DFT results

[r²SCAN+U] MgO10P2V2 (space group C2/m): first moment of the normalized magnesium partial phonon density of states = 332 cm-1, first moment of the normalized vanadium partial phonon density of states = 338 cm-1, first moment of the normalized phosphorus partial phonon density of states = 642 cm-1, first moment of the normalized oxygen partial phonon density of states = 516 cm-1
[r2SCAN meta-GGA] Hf (space group P63/mmc): Tc assuming an effective Coulomb repulsion μ* of 0.10 = 5.7 K, Tc assuming an effective Coulomb repulsion μ* of 0.16 = 3.4 K
[r²SCAN+rVV10] Ba2YGaTe5 (space group Cmc21), at 300 K: single-grain lattice thermal conductivity κl (a axis, 100 nm grain) = 2.0 W/mK, κL ∥ b (within one 100 nm grain) = 0.43 W/mK, intragranular κ_lat along the c axis (grain size 100 nm) = 0.70 W/mK
[PBEsol + SOC] Al4Au3GaLa2 (space group P-4m2): temperature coefficient of resistivity at room temperature = 0.36 % per K, electrical resistivity at 77 K = 4.4 μΩ-cm, electrical resistivity ρ at room temperature of a 8 nm wire oriented along the most favourable of the three axes = 32 μΩ-cm, electronic mean free path λ at room temperature weighted by contribution to the current = 7.0 nm, τ_Drude (300 K) = 11 fs, electronic part of the thermal conductivity at room temperature derived from the electrical resistivity via the W–F law = 31 W/mK
[r²SCAN and r²SCAN+rVV10] Mo3S4Se2 (space group P-6m2): εs = 11.8
[r2SCAN meta-GGA] antiperovskite Sc3InN (space group Pm-3m): λe-ph = 0.17, share of the total EPC constant due to the three lowest-frequency phonon branches = 6 %, SC transition temperature (Tc) = 0.00 K, Tc^aniso = 0.00 K, electronic specific heat coefficient γ including electron-phonon enhancement = 6.5 mJ/(K² mol of formula units), DOS at EF summed over both spin channels = 0.47 per eV per atom
[r²SCAN+U] CoCrLa2O6 (space group P21/c): first moment of the normalized lanthanum partial phonon density of states = 134 cm-1, first moment of the normalized cobalt partial phonon density of states = 319 cm-1, first moment of the normalized chromium partial phonon density of states = 320 cm-1, first moment of the normalized oxygen partial phonon density of states = 410 cm-1
[r²SCAN+rVV10] ordered Mg0.25Hg0.75Te (space group P-43m) (remark: without LO-TO splitting): maximum zone-center phonon frequency (no LO-TO splitting) = 249 cm-1
[HSE06 + SOC] Hf2La2O7 (space group Cmc21), conduction electrons: thermoelectric power (TEP) at room temperature with doping of 1e+18 per cubic centimetre = -554 μV K⁻¹, thermoelectric power (TEP) at room temperature with doping of 1e+19 per cubic centimetre = -356 μV K⁻¹, thermoelectric power (TEP) at room temperature with doping of 1e+20 per cubic centimetre = -167 μV K⁻¹, thermoelectric power (TEP) at room temperature with doping of 1e+21 per cubic centimetre = -26 μV K⁻¹
[r²SCAN+rVV10] Ag3CsPr2Te5 (space group Cmcm): mean onsite force constant of the cesium atoms = 31 N/m, mean onsite force constant of the silver atoms = 42 N/m, mean onsite force constant of the praseodymium atoms = 88 N/m, mean onsite force constant of the tellurium atoms = 86 N/m
[HSE06 + SOC] hexagonal O3W (space group P63/mcm), hole carriers: thermoelectric power (TEP) at 900 K with doping of 1e+18 per cubic centimetre = 808 μV K⁻¹, thermoelectric power (TEP) at 900 K with doping of 1e+19 per cubic centimetre = 609 μV K⁻¹, thermoelectric power (TEP) at 900 K with doping of 1e+20 per cubic centimetre = 411 μV K⁻¹, thermoelectric power (TEP) at 900 K with doping of 1e+21 per cubic centimetre = 211 μV K⁻¹
[r2SCAN meta-GGA] Al2CdS3Se (space group P1): mean onsite force constant of the cadmium atoms = 92 N/m, mean onsite force constant of the aluminum atoms = 200 N/m, mean onsite force constant of the selenium atoms = 141 N/m, mean onsite force constant of the sulfur atoms = 151 N/m